Simulation summary

Crystal & Space group & Functional & Remark & Result \\
\hline
Co$_5$Fe$_3$ & Cmmm & r2SCAN & - & maximum magnetic moment on an individual atom 3.05 μ_B; μ_0M_s 2.35 T; magnitude of the spin polarisation P at the Fermi energy 58 %; energetic preference for ferromagnetism over the lowest-lying alternative ordering 139 meV per magnetic atom \\
MnZrGe & Pnma & r2SCAN+rVV10 & - & maximum magnetic moment on an individual atom 3.42 μ_B; μ_0M_s 0.00 T; magnitude of the spin polarisation P at the Fermi energy 0.00 %; energetic preference for ferromagnetism over the lowest-lying alternative ordering -50 meV per magnetic atom \\
FeTa$_4$Ge & P4/mcc & r2SCAN & - & maximum magnetic moment on an individual atom 1.46 μ_B; μ_0M_s 0.00 T; magnitude of the spin polarisation P at the Fermi energy 0.00 %; energetic preference for ferromagnetism over the lowest-lying alternative ordering -16 meV per magnetic atom \\
W$_8$ScBa$_7$O$_{32}$ & I$\bar{4}$ & B3LYP & the magnetic order is undecided & maximum magnetic moment on an individual atom 0.68 μ_B; μ_0M_s 0.01 T \\